| crystal | symmetry | case | theory | remark | calculated band gap [eV] | lab value |
|---|---|---|---|---|---|---|
| monoclinic Ga₂O₃ | - | +1.5% uniaxial strain along [100] | HSE06@PBE | - | 4.0 | unstrained Ga2O3 (β, C2/m): band gap = 4.85 eV |
| Mg₂Ni | Fm-3m | - | TPSS | - | 0.0 | - |
| Sr₄ZrTi₃O₁₂ | Pmmm | at 2 GPa | DFT-HSE06 | - | 3.6 | - |
| Cd₂SbI | P-6m2 | at 0.5 GPa | DFT-PBEsol | - | 0.0 | - |
| Mg₃Au | P6₃/mmc | on the lattice of Mg3Ir | DFT-PBE | - | 0.0 | - |
| ordered Cs₀.₈Rb₀.₂F | C2/m | - | DFT-PBEsol | - | 5.5 | - |
| BaHfAl₄ | F-43m | +1% biaxial strain in the (111) plane | DFT-PBE | - | 0.0 | - |
| Rb2BiPb3 | R-3m | - | r2SCAN+rVV10 | - | 0.0 | - |
| SnPt2S3Se3 | P3m1 | +0.75% uniaxial strain along [11-20] | PBE0@PBE | - | 1.5 | - |
| ScGe₂SbSe₅ | - | atomically thin sheet, -1.5% biaxial strain in its plane | DFT-HSE06 | - | 0.9 | - |
| LaAs | P63/mmc | at 1 GPa | DFT-PBEsol | - | 0.0 | - |
| beta-CrPO₄ | - | +3% biaxial strain in the (001) plane, other dimensions held | PBE0 | not the ground state | 4.1 | - |
| AlBAs₂ | I2₁2₁2₁ | -3% uniaxial strain along [001] | HSE06@PBE | - | 1.2 | - |
| Si₅C₇ | Cm | -0.5% biaxial strain in the (010) plane | DFT-PBEsol | - | 0.0 | - |
| ordered Ta₀.₅Nb₀.₅N | P-6m2 | -3.6% biaxial strain in the (0001) plane | DFT-PBEsol | - | 0.0 | - |
| LaKO₂ | P6₃/mmc | at 1.5 GPa | HSE06@PBE | - | 2.6 | - |